DFT-HSE06 run on KN₃ (potassium azide) [R3̄m, #166] finished: computed Eg = 5.36 eV
DFT-r2SCAN run on double perovskite NaCa₂IO₆ finished: formation energy per atom = -1.98 eV per atom
DFT-HSE06 run on LaMoN₃ [R3c, #161] finished: computed Eg = 1.98 eV
PBEsol+DMFT at 600 K with a fixed double counting run on Fe₄CuAl₈ [I4/mmm, #139], double counting: fixed, kelvin: 600 finished: DMFT magnetic-ion character of the band-edge states (lesser of the two edge values, 0 if there is no gap or a broad band defines it) = 0.0 %
DFT-PBE run on FeSnF₅ [P1̄, #2] finished: magnetization M = 0.00 Bohr magnetons per atom
r²SCAN+rVV10 run on Rb₃Sc₃Sn₂Se₁₀ [C2/m, #12] finished: mass per unit volume = 4.37 g/cm^3, energy relative to the most stable decomposition products = 30 meV/atom, E_coh = 4.11 eV per atom
DFT-r2SCAN run on ScReOs₂B₂ [P6̄2m, #189] finished: G = 164.1 GPa, Young modulus = 417 GPa
r²SCAN+rVV10 run on CsHfO₂F [P4/mmm, #123] finished: volume = 15.3 Å³/atom
PBE+U run on MnVO₃ [Cc, #9] finished: volume = 10.8 Å³/atom
r²SCAN+rVV10 run on PbPtSe [Pca2₁, #29] finished: magnetization M = 0.00 Bohr magnetons per atom
DFT-HSE06 run on IrF₆ (iridium(VI) fluoride) [R3̄, #148] finished: computed minimum vertical gap between the valence and conduction bands = 3.18 eV, mass per unit volume = 3.73 g/cm^3; vs experiment: IrF6 (phase not stated): density 4.8 g/cm³
r²SCAN+rVV10 run on RbAg2VS4 [I-42m] finished: magnetization M = 0.00 Bohr magnetons per atom
DFT-r2SCAN run on HfOsSi [Amm2, #38] finished: formation energy per atom = -0.89 eV per atom
DFT-r2SCAN run on CaTa₃C₄ [R3̄m, #166] finished: mass per unit volume = 10.80 g/cm^3, energy relative to the most stable decomposition products = 90 meV/atom, E_coh = 7.54 eV per atom, density of states at the Fermi level = 0.30 per eV per atom
r²SCAN+U fit to orders, Monte Carlo run on MnTcO3 [R32] finished: T_N (fit to magnetic configurations) = 436 K
vdW-DF-cx run on Tl₂Se (dithallium selenide) [P3̄m1, #164] finished: formation energy per atom = -0.31 eV per atom; vs experiment: Tl2Se (phase not stated): formation enthalpy -94.1 kJ/mol (298.15 K)
DFT-r2SCAN run on ordered Hf₀.₅Ti₀.₅O₂ [I4₁/a, #88] finished: ε_elec from r2SCAN = 5.32
DFT-PBE run on TiCoP [Pnma] finished: volume = 12.2 Å³/atom
DFT-r2SCAN run on Mn₂FeZn [I4̄m2, #119] finished: volume = 13.1 Å³/atom
DFT-PBE run on CoPt2 [I4/mcm] finished: formation energy per atom = 0.09 eV per atom
G0W0 from r²SCAN (with r²SCAN's spin-orbit coupling added) run on Cs2Li2Hg3S5 [Cm] finished: computed direct QP gap (G₀W₀+SOC) = 2.15 eV, computed difference between the direct and fundamental band gaps (G0W0+SOC) = 0.00 eV
r²SCAN+rVV10 run on CuFe4S4 [Pmmn] finished: volume = 17.0 Å³/atom
HSE06+D3 run on Rb₄BiBr₃ [P2₁/m, #11] finished: computed Eg = 0.00 eV
DFT-HSE06 run on TlLu2Cl7 [R3] finished: computed Eg = 5.56 eV
DFT-r2SCAN run on Sr₂HgAs₂ [Ibam, #72] finished: formation energy per atom = -0.98 eV per atom
DFT-PBE run on NaLa₂OsO₆ [P2₁/c, #14] finished: magnetization M = 0.00 Bohr magnetons per atom
DFT-PBE run on Ta₇V₂O₉ [P4/mmm, #123] finished: formation energy per atom = -1.96 eV per atom
DFT-HSE06 run on CaMgGe [Pnma] finished: computed minimum vertical gap between the valence and conduction bands = 0.39 eV
PBE force theorem run on YMnCo4 [P6/mmm], transition: Curie finished: Weiss constant θ from force-theorem Jij = 1175 K, spin-wave bandwidth (magnetic force theorem) = 642 meV, spin-wave stiffness D from the magnetic force theorem = 455 meV Å²
DFT-r2SCAN run on EuGaSn [P6₃/mmc, #194] finished: G = 32.8 GPa, Young modulus = 80 GPa
DFT-r2SCAN run on Li3Ni4MnO8 [P1] finished: computed minimum vertical gap between the valence and conduction bands = 0.34 eV
DFT-PBE run on LuCu₃S₃ [R3̄, #148] finished: volume = 17.3 Å³/atom